Computed values

We ran r²SCAN on orthorhombic Sc3Zn11 (space group Immm) and found that its reflectivity for light of wavelength 450 nm is 48 %, its reflectivity for light of wavelength 550 nm is 53 %, its reflectivity for light of wavelength 633 nm is 58 % and its reflectivity for light of wavelength 650 nm is 59 %.

We ran r2SCAN+rVV10 on triclinic C13H9NO4 (space group P-1) and found that its calculated electronic band gap is 1.05 eV.

We ran r²SCAN on triclinic K2H7P3O9 (space group P-1) and found that its C45 is 2.5 GPa, its C46 is -0.8 GPa and its C56 is 2.5 GPa.

When tin-119 Mössbauer spectra of hexagonal Ba3Sr2Al5Sn (space group P-6m2) is calculated with r²SCAN, the Sn Mössbauer isomer shift with respect to CaSnO3 or SnO2 is 2.03 mm/s, the nuclear quadrupole splitting of Sn is 0.01 mm/s, the tin electric field gradient (Vzz) is -0.175 ×10²¹ V/m² and the asymmetry parameter of the electric field gradient at Sn is 0.00.

When tetragonal FeCoAl2 (space group P4/mmm) is calculated with r²SCAN, the fractional change in magnetic moment per fractional change in volume is 3.90 and the B is 130 GPa.

We ran r²SCAN on monoclinic Mg2VO3(PO4) (space group Cm) and found that its C44 is 82.3 GPa, its C55 is 56.7 GPa, its C66 is 46.0 GPa, its C15 is 18.7 GPa, its C25 is 12.3 GPa and its C35 is 4.7 GPa.

We ran r²SCAN on triclinic Na4WO5 (space group P-1) and found that its DOS effective mass md* of the conduction band is 8.5 m_0, its effective density of states at the conduction band edge at 300 K is 6.2e+20 cm⁻³, its CB1–CB2 separation is 0.03 eV, its effective mass of holes is 23 m_0, its density of states effective mass of holes is 19 m_0 and its effective density of states at the valence band edge at 300 K is 2.1e+21 cm⁻³.

We ran r²SCAN on monoclinic NaHfO(AsO4) (space group C2/c) and found that its energy above the hull (EAH) is 0.0 meV/atom, its atomization energy per atom is 5.54 eV atom⁻¹, its ρ is 5.53 g/cm3 and its formation energy per atom including spin-orbit coupling is -2.472 eV atom⁻¹.

We ran r²SCAN on orthorhombic Ti2Sn (space group Cmcm) and found that its Fermi-level density of states g(EF) in the presence of SOC is 0.68 per eV per atom.

We ran r²SCAN on rhombohedral Ti2Co3Si2 (space group R3m) and found that its ΔEf is -0.67 eV atom⁻¹.

We ran r²SCAN on ZrNiAl-type LaPdSn and found that its lanthanum electric field gradient (Vzz) is -3.20 ×10²¹ V/m², its asymmetry parameter of the electric field gradient at La is 0.97, its absolute value of eQV_zz/h at the lanthanum nucleus is 15.9 MHz, its highest nuclear quadrupole resonance frequency of lanthanum is 3.07 MHz, its tin electric field gradient (Vzz) is 10.3 ×10²¹ V/m² and its asymmetry parameter of the electric field gradient at Sn is 0.12.

We ran r²SCAN on triclinic CaCdP2O7 (space group P-1) and found that its ΔEf is -2.58 eV atom⁻¹.

When SrNiIn6 (space group P4/mmm) is calculated with r²SCAN, the closest Ni–In contact distance is 2.73 Å, the minimum In–In interatomic distance is 2.77 Å and the closest Sr–In contact distance is 3.54 Å.

When rhombohedral NiPtTe2 (space group R3m) is calculated with r2SCAN+rVV10, the imaginary part of the interband dielectric function at 0.5 eV is 32, the imaginary part of the interband dielectric function at 0.75 eV is 37, the imaginary part of the interband dielectric function at 1 eV is 32, the imaginary part of the interband dielectric function at 1.25 eV is 27, the imaginary part of the interband dielectric function at 1.5 eV is 28 and the imaginary part of the interband dielectric function at 2 eV is 16.

When monoclinic LaYFe2Si4 (space group Pm) is calculated with r²SCAN, the C46 is -0.1 GPa.

We ran r²SCAN on monoclinic Pd6Ag5Au (space group C2/m) and found that its Fermi-level density of states g(EF) in the presence of SOC is 0.50 per eV per atom.